Computed values

crystal; symmetry; method; remark; result; experimental value
Cd4NSbBr2; I-4m2; GGA-PBEsol; -; "mass density 6.593 g/cm3; mean NN distance 2.565 Å; a 5.414 Å; c-axis lattice parameter 12.81 Å; avg. 1NN shell distance (Cd site) 2.668 Å"; -
SnHf3O8; P4/mmm, tetragonal; GGA-PBE; -; "mass density 9.835 g/cm3; mean NN distance 2.202 Å; a 3.601 Å; c-axis lattice parameter 10.18 Å; average nearest-neighbor distance at the 8-coordinate Sn site 2.217 Å"; -
IrLaNaO4; I4mm, tetragonal; GGA-PBE; -; "mass density 7.336 g/cm3; mean NN distance 2.082 Å; a 3.907 Å; c-axis lattice parameter 12.40 Å; average nearest-neighbor distance at the 9-coordinate Na site 2.734 Å"; -
CuScGaO4; R3m; GGA-PBEsol; -; "mass density 5.162 g/cm3; mean NN distance 1.959 Å; a 3.303 Å; c-axis lattice parameter 24.73 Å; average nearest-neighbor distance at the 4-coordinate Cu site 1.956 Å"; -
BeTe3; P-421m; GGA-PBEsol; -; "mass density 5.596 g/cm3; mean NN distance 2.662 Å; a 7.170 Å; c-axis lattice parameter 4.524 Å; average nearest-neighbor distance at the 14-coordinate Be site 3.835 Å"; -
Hg3Mn; P4/mmm, tetragonal; GGA-PBEsol; -; "mass density 13.90 g/cm3; mean NN distance 2.990 Å; a 4.402 Å; c-axis lattice parameter 4.049 Å; average nearest-neighbor distance at the 12-coordinate Hg site 3.031 Å"; -
HgPbSe2; R-3m, rhombohedral; GGA-PBEsol; -; "mass density 9.211 g/cm3; mean NN distance 2.908 Å; a 4.189 Å; c-axis lattice parameter 20.13 Å; average nearest-neighbor distance at the 6-coordinate Se site 2.946 Å"; -
SnMnTi2; Fm-3m, cubic; GGA-PBEsol; doubtful; "mass density 7.195 g/cm3; mean NN distance 2.723 Å; a 6.288 Å; average nearest-neighbor distance at the 8-coordinate Ti site 2.723 Å"; -
PbSnO2; Cmc21, orthorhombic; rev-vdW-DF2; -; "mass density 8.147 g/cm3; mean NN distance 2.174 Å; a 4.793 Å; unit cell dimension b 5.143 Å; c-axis lattice parameter 11.84 Å; average nearest-neighbor distance at the 2-coordinate Pb site 2.340 Å"; -
InTiBi2O6; Amm2, orthorhombic; GGA-PBEsol; -; "mass density 7.862 g/cm3; mean NN distance 1.987 Å; a 7.826 Å; unit cell dimension b 5.885 Å; c-axis lattice parameter 6.205 Å; average nearest-neighbor distance at the 6-coordinate In site 2.165 Å"; -
Mn2CaO4; I41/a, tetragonal; r2SCAN meta-GGA; not the ground state; "mass density 4.309 g/cm3; mean NN distance 1.944 Å; a 5.883 Å; c-axis lattice parameter 9.531 Å; average nearest-neighbor distance at the 4-coordinate Ca site 2.328 Å"; Mn2CaO4 (marokite, Pbcm): density = 4.64 g/cm³ (single crystal)
FeLi2S3; C2/m, monoclinic; GGA-PBEsol; -; "mass density 3.112 g/cm3; mean NN distance 2.332 Å; a 5.946 Å; unit cell dimension b 10.34 Å; c-axis lattice parameter 6.104 Å; lattice angle β of the conventional cell 109.3 degrees"; -
SnHfSi2O8; Cmmm, orthorhombic; GGA-PBEsol; -; "mass density 6.641 g/cm3; mean NN distance 1.842 Å"; -
Ti7CoSi8; Pm; GGA-PBEsol; -; "mass density 4.553 g/cm3; mean NN distance 2.450 Å; a 6.317 Å; unit cell dimension b 3.637 Å; c-axis lattice parameter 9.823 Å; lattice angle β of the conventional cell 91.24 degrees"; -
ideal β-cristobalite germanium dioxide; Fd-3m, cubic; GGA-PBEsol; -; "mass density 2.778 g/cm3; mean NN distance 1.719 Å; a 7.939 Å; average nearest-neighbor distance at the 4-coordinate Ge site 1.719 Å"; GeO2 (phase not stated): density = 4.228 g/cm³ (298 K)
ZrSi4Ge5; Imm2; GGA-PBEsol; -; "mass density 4.144 g/cm3; mean NN distance 2.421 Å; a 3.925 Å; unit cell dimension b 3.943 Å; c-axis lattice parameter 29.34 Å; average nearest-neighbor distance at the 4-coordinate Zr site 2.649 Å"; -
AuLi3O2; R-3c, rhombohedral; GGA-PBE; -; "mass density 5.766 g/cm3; mean NN distance 1.958 Å; a 6.123 Å; c-axis lattice parameter 13.29 Å; average nearest-neighbor distance at the 2-coordinate Li site 1.949 Å"; -
ZrTiGe2Se8; Immm; GGA-PBE; -; "mass density 5.135 g/cm3; mean NN distance 2.550 Å; a 7.646 Å; unit cell dimension b 8.690 Å; c-axis lattice parameter 8.917 Å; average nearest-neighbor distance at the 3-coordinate Se site 2.609 Å"; -
SnWS2Se2; Cm, monoclinic; PBE+D3(BJ); -; "mass density 6.671 g/cm3; mean NN distance 2.478 Å; a 11.92 Å; unit cell dimension b 3.432 Å; c-axis lattice parameter 6.508 Å; lattice angle β of the conventional cell 101.2 degrees"; -
FePd6Ag; P4/mmm; GGA-PBE; -; "mass density 10.87 g/cm3; mean NN distance 2.740 Å; a 3.957 Å; c-axis lattice parameter 7.829 Å; average nearest-neighbor distance at the 12-coordinate Ag site 2.830 Å"; -
TiHfPb2O6; P4mm, tetragonal; GGA-PBE; -; "mass density 8.853 g/cm3; mean NN distance 2.078 Å; a 4.029 Å; c-axis lattice parameter 8.513 Å"; -
AlIn2As3; Imm2, orthorhombic; r2SCAN meta-GGA; -; "mass density 5.043 g/cm3; mean NN distance 2.517 Å; a 4.211 Å; unit cell dimension b 12.63 Å; c-axis lattice parameter 5.959 Å; average nearest-neighbor distance at the 4-coordinate As site 2.582 Å"; -
PdSb; Fm-3m; GGA-PBE; -; "mass density 8.869 g/cm3; mean NN distance 2.775 Å; a 5.549 Å; closest interatomic contact involving palladium 2.775 Å"; PdSb (sudburyite, P63/mmc): density = 9.37 g/cm³
chromium aluminum carbide MAX phase; -; GGA-PBEsol; -; "mass density 5.507 g/cm3; mean NN distance 2.116 Å; a 2.812 Å; c-axis lattice parameter 12.60 Å; average nearest-neighbor distance at the 3-coordinate Cr site 1.941 Å"; density = 5.24 g/cm³ (theoretical density from lattice parameters), a = 2.86, c = 12.82 Å (H phase)
W2CoNi; Pmmm; GGA-PBE; -; "mass density 15.16 g/cm3; mean NN distance 2.645 Å; a 2.671 Å; unit cell dimension b 3.732 Å; c-axis lattice parameter 5.332 Å; average nearest-neighbor distance at the 12-coordinate W site 2.659 Å"; -
GaSc2N3; Immm, orthorhombic; GGA-PBE; -; "mass density 5.061 g/cm3; mean NN distance 2.193 Å; a 3.143 Å; unit cell dimension b 4.515 Å; c-axis lattice parameter 9.324 Å; average nearest-neighbor distance at the 6-coordinate Ga site 2.207 Å"; -
ScAuSSe; R3m, rhombohedral; GGA-PBE; -; "mass density 7.085 g/cm3; mean NN distance 2.657 Å; a 3.960 Å; c-axis lattice parameter 18.27 Å; average nearest-neighbor distance at the 6-coordinate Sc site 2.700 Å"; -
PbB2SnO6; R-3, rhombohedral; r2SCAN meta-GGA; -; "mass density 6.065 g/cm3; mean NN distance 1.566 Å; a 4.988 Å; c-axis lattice parameter 16.90 Å; average nearest-neighbor distance at the 6-coordinate Pb site 2.576 Å"; -
Al6PAs4Sb; R3, rhombohedral; GGA-PBE; -; "mass density 3.535 g/cm3; mean NN distance 2.462 Å; a 7.055 Å; c-axis lattice parameter 20.09 Å; average nearest-neighbor distance at the 4-coordinate Al site 2.502 Å"; -
SnCdPSb; R3m, rhombohedral; PBE+D3(BJ); -; "mass density 5.371 g/cm3; mean NN distance 2.592 Å; a 4.373 Å; c-axis lattice parameter 21.50 Å; average nearest-neighbor distance at the 3-coordinate Cd site 2.557 Å"; -
Co4MoAl; F-43m, cubic; GGA-PBEsol; -; "mass density 8.606 g/cm3; mean NN distance 2.428 Å; a 6.517 Å; average nearest-neighbor distance at the 16-coordinate Al site 2.731 Å"; -
InBNAs; P3m1; rev-vdW-DF2; -; "mass density 5.517 g/cm3; mean NN distance 2.144 Å; a 2.718 Å; c-axis lattice parameter 10.09 Å; average nearest-neighbor distance at the 9-coordinate In site 2.916 Å"; -